Simulation summary

At the PBEsol level, hexagonal close-packed Tc shows a ρλ along the c-axis of 3.916 10⁻¹⁶ Ω m².

According to r2SCAN, Zn2Hg2CdS5 (space group Imm2, no. 44) ((010) in-plane biaxial strain of -1.5%) has a largest Hg–ligand distance in the first coordination shell of 2.558 Å and an out-of-plane strain normal to (010) of 1.326 %.

According to PBE, CoFeMn (space group I4mm, no. 107) has a magnetic moment per atom of 2.06 μ_B/atom.

According to r2SCAN, TiY3O6 (space group P-62m, no. 189) (under biaxial strain of +2.25% in the (0001) plane, other dimensions fixed) has a density of states within about 0.2 eV of the Fermi energy of 0.398 states/eV per atom, a spin polarisation near the Fermi level of 79.56 %, a maximum atom-resolved spin moment of 0.667 μB and an average in-plane stress (tensile positive) of 4.745 GPa.

At the r2SCAN level, Sr (space group Im-3m, no. 229) shows a density of states within about 0.2 eV of the Fermi energy of 1.452 states/eV per atom, a mean carrier speed at the Fermi energy of 2.939 10⁵ m/s, a shear modulus (VRH average) of 3.51 GPa, a VRH Young's modulus of 9.47 GPa, an elastic stiffness coefficient c11 of 10.95 GPa and an elastic stiffness coefficient c12 of 10.10 GPa. As measured, Sr (Fm-3m) has a shear modulus of 6.03 GPa. As measured, Sr (fcc, Fm-3m) has a Young's modulus of 15.69 GPa.

At the PBE0 level, Ge2SbScTe5 (space group P3m1, no. 156) shows a theoretical band gap of 1.25 eV.

At the PBEsol level, Fe4MnNb (space group P-6m2, no. 187) shows a spin polarisation near the Fermi level of -0.35 % and a maximum atom-resolved spin moment of 2.957 μB.

At the PBE+D3(BJ) level, MoW3S6Te2 (space group Pm, no. 6) shows a B_0 of 58 GPa.